Calculated properties

2-atom Mo nanocluster on adsorbate-free beta-Si$_{3}$N$_{4}$(0001) (lowest-energy structure found, unreacted with the surface) was studied in rev-vdW-DF2 (remark: the same calculation in r2SCAN+rVV10 missed its lab check; an atom lies within the surface; the intact adatom is only metastable; the surface is metastable, as it has a lower form), where its energy released per atom when isolated adatoms aggregate into the cluster (positive if exothermic) equals 0.45 eV and its detachment energy of one atom to an isolated adatom equals 0.90 eV.
Within rev-vdW-DF2, Cu_6 supported on non-terminated Ge(100) with a p(2×2) buckled-dimer structure (lowest-energy structure found, unreacted with the surface) (remark: the same calculation in r2SCAN+rVV10 missed its lab check; an atom lies within the surface; includes the cost of raising sunken adatoms to the surface; rests on an intact structure that is metastable against reacting with the surface) is found to have an energy released per atom when isolated adatoms aggregate into the cluster (positive if exothermic) of -0.07 eV.
a 4-atom Fe cluster on the bare AlN(10$\bar{1}$0) surface (lowest-energy structure found, unreacted with the surface) was studied in rev-vdW-DF2 (remark: the same calculation in r2SCAN+rVV10 missed its lab check; the flat form isn't level), where its energy released per atom when isolated adatoms aggregate into the cluster (positive if exothermic) equals 0.98 eV, its detachment energy of one atom to an isolated adatom equals 1.44 eV, its ΔE per atom relative to bulk metal equals 1.51 eV, its energy released per atom on forming the adsorbed cluster from free gas-phase atoms (positive if exothermic) equals 3.52 eV and its fragmentation energy, N → 2 + 2 atoms, both fragments adsorbed equals 0.90 eV.
a supported Nb_3 cluster on bare TiN(111), Ti-terminated (lowest-energy structure found, unreacted with the surface) was studied in r²SCAN+rVV10 (remark: this method missed its lab check; the program warned about an electronic state; the slab's magnetism may be an artefact), where its energy released per atom when isolated adatoms aggregate into the cluster (positive if exothermic) equals 0.44 eV and its detachment energy of one atom to an isolated adatom equals 0.57 eV.
Ru_6 cluster on monolayer MoTe$_{2}$ (lowest-energy structure found, unreacted with the surface) was studied in PBEsol (remark: the same calculation in r2SCAN+rVV10 missed its lab check; an atom lies within the surface; includes the cost of raising sunken adatoms to the surface; rests on an intact structure that is metastable against reacting with the surface; its magnetic state differs between methods), where its energy released per atom when isolated adatoms aggregate into the cluster (positive if exothermic) equals -0.02 eV and its detachment energy of one atom to an isolated adatom equals 0.37 eV.
Within rev-vdW-DF2, a cluster of 5 silver atoms on hydroxylated monoclinic HfO$_{2}$($\bar{1}$11) with 2.3 terminal OH per nm² and 2.3 bridging OH per nm² (lowest-energy structure found, unreacted with the surface) (remark: the same calculation in r2SCAN+rVV10 missed its lab check) is found to have an energy released per atom when isolated adatoms aggregate into the cluster (positive if exothermic) of 1.04 eV, a detachment energy of one atom to an isolated adatom of 1.07 eV, a ΔE per atom relative to bulk metal of 1.11 eV, an energy released per atom on forming the adsorbed cluster from free gas-phase atoms (positive if exothermic) of 1.66 eV and a fragmentation energy, N → 3 + 2 atoms, both fragments adsorbed of 0.86 eV.
5-atom Re cluster on the Ag(111) surface (lowest-energy structure found, unreacted with the surface) was studied in RPBE (remark: the same calculation in r2SCAN+rVV10 missed its lab check; rests on an intact structure that is metastable against reacting with the surface), where its energy released per atom when isolated adatoms aggregate into the cluster (positive if exothermic) equals 2.87 eV, its detachment energy of one atom to an isolated adatom equals 3.86 eV, its ΔE per atom relative to bulk metal equals 2.73 eV, its energy released per atom on forming the adsorbed cluster from free gas-phase atoms (positive if exothermic) equals 4.31 eV and its fragmentation energy, N → 3 + 2 atoms, both fragments adsorbed equals 4.83 eV.
Within rev-vdW-DF2, a 5-atom Re cluster on the bare MgO(100) surface (lowest-energy structure found, unreacted with the surface) (remark: the same calculation in r2SCAN+rVV10 missed its lab check) is found to have an energy released per atom when isolated adatoms aggregate into the cluster (positive if exothermic) of 3.60 eV, a detachment energy of one atom to an isolated adatom of 4.76 eV, a ΔE per atom relative to bulk metal of 3.53 eV, an energy released per atom on forming the adsorbed cluster from free gas-phase atoms (positive if exothermic) of 4.55 eV and a fragmentation energy, N → 3 + 2 atoms, both fragments adsorbed of 5.86 eV.
Within r²SCAN+rVV10, 5-atom Zn cluster on the Ti(0001) surface (lowest-energy structure found, unreacted with the surface) (remark: this method missed its lab check; a larger cell may hold a lower, longer shape; the slab's magnetism may be an artefact) is found to have an energy released per atom when isolated adatoms aggregate into the cluster (positive if exothermic) of 0.21 eV, a detachment energy of one atom to an isolated adatom of 0.38 eV, a ΔE per atom relative to bulk metal of -0.23 eV, an energy released per atom on forming the adsorbed cluster from free gas-phase atoms (positive if exothermic) of 1.92 eV and a fragmentation energy, N → 3 + 2 atoms, both fragments adsorbed of 0.37 eV.
Within r²SCAN+rVV10, a 3-atom W cluster on hydroxylated α-Al$_{2}$O$_{3}$(0001), with 15.3 bridging OH per nm² (lowest-energy structure found, unreacted with the surface) (remark: this method missed its lab check; the intact adatom is only metastable; rests on an intact structure that is metastable against reacting with the surface; the flat form isn't level) is found to have an energy released per atom when isolated adatoms aggregate into the cluster (positive if exothermic) of 2.65 eV.
Within r²SCAN+rVV10, a 5-atom Fe cluster on a free monolayer of MoS2, with one top S in 16 missing (lowest form found, unreacted with the surface) (remark: this method missed its lab check; each separated part has a vacancy of its own) is found to have an energy released per atom when isolated adatoms aggregate into the cluster (positive if exothermic) of -0.32 eV.
Within r²SCAN+rVV10, a 3-atom Fe cluster on Rh(111) (lowest form found, unreacted with the surface) (remark: this method missed its lab check; the slab's magnetism may be an artefact) is found to have an energy released per atom when isolated adatoms aggregate into the cluster (positive if exothermic) of 0.17 eV, a detachment energy of one atom to an isolated adatom of 0.37 eV, a ΔE per atom relative to bulk metal of 0.44 eV and an energy released per atom on forming the adsorbed cluster from free gas-phase atoms (positive if exothermic) of 4.44 eV.
5-atom Pd cluster on the Ir(111) surface (lowest-energy structure found, unreacted with the surface) was studied in r²SCAN+rVV10 (remark: this method missed its lab check), where its energy released per atom when isolated adatoms aggregate into the cluster (positive if exothermic) equals 0.27 eV, its detachment energy of one atom to an isolated adatom equals 0.46 eV, its energy released per atom on forming the adsorbed cluster from free gas-phase atoms (positive if exothermic) equals 4.28 eV and its fragmentation energy, N → 3 + 2 atoms, both fragments adsorbed equals 0.64 eV.
Within PBEsol, a 2-atom Fe cluster on the bare GaN(10$\bar{1}$0) surface (lowest-energy structure found, unreacted with the surface) (remark: the same calculation in r2SCAN+rVV10 missed its lab check; the intact adatom is only metastable) is found to have an energy released per atom when isolated adatoms aggregate into the cluster (positive if exothermic) of 0.86 eV and a detachment energy of one atom to an isolated adatom of 1.73 eV.
Within rev-vdW-DF2, Re5 supported on trimethylsilylated α-cristobalite SiO$_{2}$(101) with OSiMe3 and OH surface densities of 2.4 and 2.4 nm⁻², respectively (lowest-energy structure found, unreacted with the surface) (remark: the same calculation in r2SCAN+rVV10 missed its lab check; an atom lies within the surface; may include a change of the surface itself; rests on an intact structure that is metastable against reacting with the surface) is found to have an energy released per atom when isolated adatoms aggregate into the cluster (positive if exothermic) of 3.91 eV and a detachment energy of one atom to an isolated adatom of 5.19 eV.
5-atom Nb cluster on the Ta(110) surface (lowest-energy structure found, unreacted with the surface) was studied in RPBE (remark: the same calculation in r2SCAN+rVV10 missed its lab check), where its energy released per atom when isolated adatoms aggregate into the cluster (positive if exothermic) equals 0.60 eV, its detachment energy of one atom to an isolated adatom equals 0.72 eV, its ΔE per atom relative to bulk metal equals 0.34 eV, its energy released per atom on forming the adsorbed cluster from free gas-phase atoms (positive if exothermic) equals 6.05 eV and its fragmentation energy, N → 3 + 2 atoms, both fragments adsorbed equals 0.88 eV.
Within PBEsol, a 3-atom Re cluster on single-layer hexagonal BN (lowest-energy structure found, unreacted with the surface) (remark: the same calculation in r2SCAN+rVV10 missed its lab check) is found to have an energy released per atom when isolated adatoms aggregate into the cluster (positive if exothermic) of 3.49 eV, a detachment energy of one atom to an isolated adatom of 4.89 eV, a ΔE per atom relative to bulk metal of 5.20 eV and an energy released per atom on forming the adsorbed cluster from free gas-phase atoms (positive if exothermic) of 3.59 eV.
a 3-atom Mn cluster on bare ZrN(100) (lowest form found, unreacted with the surface) was studied in r²SCAN+rVV10 (remark: this method missed its lab check; its magnetic state differs between methods), where its energy released per atom when isolated adatoms aggregate into the cluster (positive if exothermic) equals 0.37 eV, its detachment energy of one atom to an isolated adatom equals 0.54 eV and its energy released per atom on forming the adsorbed cluster from free gas-phase atoms (positive if exothermic) equals 2.49 eV.
the Mn_3 cluster on Mo(110) with a 1/2 ML (2×1) O overlayer in threefold hollows (most stable structure found, including reactions with the surface) was studied in PBEsol (remark: the same calculation in r2SCAN+rVV10 missed its lab check; it reacts with the surface, and a lower structure may well be missing), where its energy released per atom when isolated adatoms aggregate into the cluster (positive if exothermic) equals 0.87 eV and its energy released per atom on forming the adsorbed cluster from free gas-phase atoms (positive if exothermic) equals 3.83 eV.
Cu_2 cluster on the clean m-WO$_{3}$(001) surface (lowest-energy structure found, unreacted with the surface) was studied in r²SCAN+rVV10 (remark: this method missed its lab check), where its energy released per atom when isolated adatoms aggregate into the cluster (positive if exothermic) equals -0.38 eV, its detachment energy of one atom to an isolated adatom equals -0.77 eV, its ΔE per atom relative to bulk metal equals 1.02 eV and its energy released per atom on forming the adsorbed cluster from free gas-phase atoms (positive if exothermic) equals 3.11 eV.
a 4-atom Mn cluster on the bare GaAs(110) surface (lowest-energy structure found, unreacted with the surface) was studied in rev-vdW-DF2 (remark: the same calculation in r2SCAN+rVV10 missed its lab check; an atom lies within the surface; rests on an intact structure that is metastable against reacting with the surface; the flat form isn't level), where its energy released per atom when isolated adatoms aggregate into the cluster (positive if exothermic) equals 0.43 eV, its energy released per atom on forming the adsorbed cluster from free gas-phase atoms (positive if exothermic) equals 2.58 eV and its fragmentation energy, N → 2 + 2 atoms, both fragments adsorbed equals 0.64 eV.
a 3-atom tantalum cluster supported on the bare (10$\bar{1}$0) surface of wurtzite ZnO (most stable structure found, including reactions with the surface) was studied in r²SCAN+rVV10 (remark: this method missed its lab check; may include a change of the surface itself; an atom lies within the surface; it reacts with the surface, and a lower structure may well be missing), where its energy released per atom when isolated adatoms aggregate into the cluster (positive if exothermic) equals 0.09 eV and its ΔE per atom relative to bulk metal equals -0.44 eV.
Within r²SCAN+rVV10, a 4-atom Pd cluster on bare NiAl(110) (lowest form found, unreacted with the surface) (remark: this method missed its lab check; a larger cell may hold a lower, longer shape) is found to have an energy released per atom when isolated adatoms aggregate into the cluster (positive if exothermic) of 0.14 eV, a detachment energy of one atom to an isolated adatom of 0.31 eV, an energy released per atom on forming the adsorbed cluster from free gas-phase atoms (positive if exothermic) of 4.36 eV and a fragmentation energy, N → 2 + 2 atoms, both fragments adsorbed of 0.38 eV.
Within PBEsol, a 4-atom Mn cluster on the bare RuAl(110) surface (lowest-energy structure found, unreacted with the surface) (remark: the same calculation in r2SCAN+rVV10 missed its lab check; a larger cell may hold a lower, longer shape) is found to have an energy released per atom when isolated adatoms aggregate into the cluster (positive if exothermic) of 0.12 eV, a detachment energy of one atom to an isolated adatom of 0.23 eV, an energy released per atom on forming the adsorbed cluster from free gas-phase atoms (positive if exothermic) of 4.01 eV and a fragmentation energy, N → 2 + 2 atoms, both fragments adsorbed of 0.24 eV.
a 2-atom Sb cluster on Al(111) (lowest form found, unreacted with the surface) was studied in r²SCAN+rVV10 (remark: this method missed its lab check), where its energy released per atom when isolated adatoms aggregate into the cluster (positive if exothermic) equals -0.16 eV, its detachment energy of one atom to an isolated adatom equals -0.32 eV and its energy released per atom on forming the adsorbed cluster from free gas-phase atoms (positive if exothermic) equals 3.10 eV.
a supported Bi_2 cluster on bare WC(0001), W-terminated (lowest-energy structure found, unreacted with the surface) was studied in RPBE (remark: the same calculation in r2SCAN+rVV10 missed its lab check), where its energy released per atom when isolated adatoms aggregate into the cluster (positive if exothermic) equals -0.04 eV, its detachment energy of one atom to an isolated adatom equals -0.07 eV and its energy released per atom on forming the adsorbed cluster from free gas-phase atoms (positive if exothermic) equals 3.45 eV.
Within RPBE, W_3 cluster on Ru(0001) fully covered with H occupying the fcc hollow sites (most stable structure found, including reactions with the surface) (remark: the same calculation in r2SCAN+rVV10 missed its lab check; it reacts with the surface, and a lower structure may well be missing) is found to have an energy released per atom when isolated adatoms aggregate into the cluster (positive if exothermic) of 1.27 eV.
5-atom Nb cluster on the Pt(111) surface (lowest-energy structure found, unreacted with the surface) was studied in r²SCAN+rVV10 (remark: this method missed its lab check; the program warned about an electronic state), where its energy released per atom when isolated adatoms aggregate into the cluster (positive if exothermic) equals -0.46 eV, its detachment energy of one atom to an isolated adatom equals -0.41 eV, its ΔE per atom relative to bulk metal equals 0.22 eV, its energy released per atom on forming the adsorbed cluster from free gas-phase atoms (positive if exothermic) equals 6.54 eV and its fragmentation energy, N → 3 + 2 atoms, both fragments adsorbed equals 0.09 eV.
a 2-atom Bi cluster on bare β-Mo2N(001) (lowest form found, unreacted with the surface) was studied in RPBE (remark: the same calculation in r2SCAN+rVV10 missed its lab check; a much lower form may have been missed), where its energy released per atom when isolated adatoms aggregate into the cluster (positive if exothermic) equals -0.61 eV, its detachment energy of one atom to an isolated adatom equals -1.23 eV and its energy released per atom on forming the adsorbed cluster from free gas-phase atoms (positive if exothermic) equals 2.78 eV.
a 6-atom Sn cluster on bare CoSi$_{2}$(111), ending in a Si-Co-Si trilayer (lowest-energy structure found, unreacted with the surface) was studied in RPBE (remark: the same calculation in r2SCAN+rVV10 missed its lab check; a larger cell may hold a lower, longer shape), where its energy released per atom when isolated adatoms aggregate into the cluster (positive if exothermic) equals -0.53 eV, its detachment energy of one atom to an isolated adatom equals -0.76 eV, its energy released per atom on forming the adsorbed cluster from free gas-phase atoms (positive if exothermic) equals 3.33 eV, its fragmentation energy, N → 4 + 2 atoms, both fragments adsorbed equals 0.30 eV and its fragmentation energy, N → 3 + 3 atoms, both fragments adsorbed equals 0.18 eV.
Within PBEsol, Re_2 cluster on the clean distorted cubic TaN(100) surface (lowest-energy structure found, unreacted with the surface) (remark: the same calculation in r2SCAN+rVV10 missed its lab check; rests on an intact structure that is metastable against reacting with the surface; a soft, vacancy-free slab, unlike the real crystal) is found to have an energy released per atom when isolated adatoms aggregate into the cluster (positive if exothermic) of 0.82 eV, a detachment energy of one atom to an isolated adatom of 1.64 eV, a ΔE per atom relative to bulk metal of 2.98 eV and an energy released per atom on forming the adsorbed cluster from free gas-phase atoms (positive if exothermic) of 5.81 eV.
Within rev-vdW-DF2, the α-MoO$_{3}$(010)-supported Co_3 cluster (bare support) (lowest-energy structure found, unreacted with the surface) (remark: the same calculation in r2SCAN+rVV10 missed its lab check; an atom lies within the surface; includes the cost of raising sunken adatoms to the surface) is found to have an energy released per atom when isolated adatoms aggregate into the cluster (positive if exothermic) of -0.48 eV.